DFT results

## TaAgPt3 in Cm
GGA-PBEsol results
formation energy from the elements: -0.43 eV/atom

## TiPtCu₂ in No. 11
PET-OMat-S (machine-learned potential) results
formation energy from the elements: -0.45 eV/atom

## Au₈In in No. 139
SOGGA results
formation energy from the elements: -0.06 eV/atom

## Ti₂Ir₃Sn₂ in No. 160
PET-OMat-S (machine-learned potential) results
formation energy from the elements: -0.61 eV/atom

## SnSi3O8 in P3m1
GGA-PBEsol results
formation energy from the elements: -2.41 eV/atom

## Mn₂Co₃PtNi₂ in No. 65
r²SCAN results
formation energy from the elements: -0.17 eV/atom

## MgCd₅S₂Se₄ in No. 8
GGA-PBEsol results
formation energy from the elements: -0.70 eV/atom

## Ti₂Fe₃Pt₄ in No. 12
BEEF-vdW results
remark: doubtful: it includes the strain energy of another functional's geometry
formation energy from the elements: -0.49 eV/atom

## Cr12Ir3Rh in Fm-3
GGA-PBEsol results
formation energy from the elements: -0.04 eV/atom

## ordered Sc₂In₀.₅Al₀.₂₅Ga₀.₂₅ in No. 44
MACE-MPA-0 (machine-learned potential) results
formation energy from the elements: -0.39 eV/atom

## ordered CsPbI₁.₅Br₁.₅ in No. 26
HSE results
formation energy from the elements: -1.33 eV/atom

## In₆N₃PAs₂ in No. 157
GGA-PBEsol results
formation energy from the elements: 0.12 eV/atom